trigonal Ba3P2O2S6 (P-3m1) / r2SCAN+rVV10 / average electron effective mass 0.51 m₀
PbSnSTe (C2/m) / SevenNet-l3i5 (machine-learned potential) / isotropic shear modulus μ (Hill approximation) 21.70 GPa / Hill-averaged Young's modulus 55.83 GPa / Poisson's ratio (Voigt–Reuss–Hill average) 0.286 / longitudinal acoustic velocity (polycrystalline average) 3.264 km s⁻¹ / speed of sound (shear waves, polycrystal) 1.786 km s⁻¹ / Debye characteristic temperature from elastic data 191.6 K
Mg3ZnTe4 (P-43m) / HSE06 / crystal density 4.136 g/cm^3 / nearest-neighbor distance averaged over all atoms 2.726 Å / lattice constant a 6.386 Å / mean Zn-site bond distance (CN = 4) 2.687 Å
trigonal Ga4N3As (P3m1), +3% uniaxial strain along [1-100], other dimensions held / PET-MAD-S 1.6 (machine-learned potential) / energy relative to the unstrained structure 7.731 meV per atom / uniaxial stress σ (positive in tension) 5.918 GPa
triclinic SrAs2Se2S2 (P1) / GGA-PBEsol / speed of sound (shear waves, polycrystal) 1.391 km s⁻¹ / Debye characteristic temperature from elastic data 155.3 K
monoclinic Li2TeIBr5 (Cm), -1% uniaxial strain along [100] / rVV10 / frequency of the lowest Γ-point optical mode (negative values denote imaginary frequencies) 57.38 cm⁻¹
tetragonal Zr2As (P4/nmm) / r²SCAN / mean density of states in a window of roughly ±0.4 eV centred on EF 0.560 states/eV per atom
tetragonal SrMgO2 (P4/mmm) / HSE06 / calculated band gap 3.4 eV
Cs4ZnP2 (R-3m) / LDA / directionally averaged hole effective mass (harmonic mean) 0.919 m₀ / isotropic shear modulus μ (Hill approximation) 7.02 GPa / Hill-averaged Young's modulus 18.59 GPa / elastic stiffness coefficient c11 28.68 GPa / elastic stiffness coefficient c12 13.92 GPa / elastic stiffness coefficient c13 9.25 GPa
trigonal RbScGeCl6 (P312) / GGA-PBEsol / isotropic shear modulus μ (Hill approximation) 5.41 GPa / Hill-averaged Young's modulus 14.58 GPa / elastic stiffness coefficient c11 31.18 GPa / elastic stiffness coefficient c12 20.44 GPa / elastic stiffness coefficient c13 10.81 GPa
BaInBi (P3m1) / GGA-PBEsol (remark: doubtful) / orientationally averaged electronic relative permittivity εr,∞ 31.23 / zero-frequency electronic refractive index (directional average) 5.588
monoclinic SrTiO3 (strontium titanium trioxide) (P21/m), -3% uniaxial strain along [001] / GGA-PBEsol / frequency of the lowest Γ-point optical mode (negative values denote imaginary frequencies) 62.99 cm⁻¹ / orientationally averaged electronic relative permittivity εr,∞ 3.631 / zero-frequency electronic refractive index (directional average) 1.905; vs lab value: unstrained SrTiO3 (Pm-3m): electronic permittivity = 6.2 (from n squared), refractive index = 2.49
trigonal B3N2As (P3m1), at 2 GPa / HSE06 / calculated band gap 0.0 eV
trigonal GaAl2P3 (P3m1) / PET-MAD-S 1.6 (machine-learned potential) / volume per atom 20 Å³ per atom
tetragonal MgYZn2Ga (I-4m2) / GGA-PBEsol / mean density of states in a window of roughly ±0.2 eV centred on EF 0.459 states/eV per atom / isotropic shear modulus μ (Hill approximation) 38.60 GPa / Hill-averaged Young's modulus 98.49 GPa / elastic stiffness coefficient c11 108.9 GPa / elastic stiffness coefficient c12 53.51 GPa / elastic stiffness coefficient c13 55.14 GPa
orthorhombic Ti2Ta2Mn (Fmmm) / r²SCAN / calculated band gap 0.0 eV
ilmenite-type MnNiO3 (R-3) / CHGNet 0.3.0 (machine-learned potential) / frequency of the lowest Γ-point optical mode (negative values denote imaginary frequencies) 140.8 cm⁻¹
rhombohedral Au3AgZn4 (R-3m), +1.12% shear strain between [0001] and [11-20] / PET-OMat-S (machine-learned potential) / frequency of the lowest Γ-point optical mode (negative values denote imaginary frequencies) 30.89 cm⁻¹
zinc-blende SiGe (F-43m), +2.4% biaxial strain in the (110) plane / GFN1-xTB (tight binding) / energy relative to the unstrained structure 11.81 meV per atom / mean in-plane normal stress in the tension-positive convention 3.307 GPa
trigonal InGa2AlSb4 (P3m1) / TASK / directionally averaged hole effective mass (harmonic mean) 0.122 m₀
cubic VRhSn (F-43m) / r²SCAN / isotropic shear modulus μ (Hill approximation) 50.99 GPa / Hill-averaged Young's modulus 138.5 GPa / elastic stiffness coefficient c11 230.3 GPa / elastic stiffness coefficient c12 128.4 GPa / elastic stiffness coefficient c44 51.04 GPa
Ge4F4I3Br (Cm) / vdW-DF3-opt1 / volume per atom 24 Å³ per atom
Ir6SiGe (I-42m), +0.75% uniaxial strain along [001] / r2SCAN+SOC / mean density of states in a window of roughly ±0.2 eV centred on EF 0.544 states/eV per atom / energy relative to the unstrained structure 0.897 meV per atom / uniaxial stress σ (positive in tension) 2.668 GPa
tetragonal SrMg2H6 (P4/mmm), at 16 GPa / r²SCAN (remark: without LO-TO splitting) / ω_max(Γ) 2364 cm⁻¹